First-principles data

Task: estimate the DFT (LDA) result for VHf2S2Se4 [P-3m1] (+1.6% uniaxial strain parallel to [0001]).
Answer: net magnetic moment μ 0.12 μ_B/atom